DFT results

Calculations on ordered HgSe$_{0.8}$Te$_{0.2}$ in P3m1 with Stillinger-Weber (force field) yield a bulk modulus of 49 GPa.
Calculations on Bi3SbS2Te4 in R3m (-3.6% biaxial strain in the (0001) plane) with MACE-MPA-0+D3(BJ) (machine-learned potential) yield an energy relative to the unstrained cell of 16.10 meV/atom and a mean in-plane stress, positive in tension of -2.394 GPa.
Calculations on KVSe$_2$O$_8$ in C2/m with r2SCAN (remark: doubtful) yield an electron effective mass of 3.18 electron masses.
With r2SCAN, we obtain for NaHgS in C2/m a bulk modulus of 18 GPa.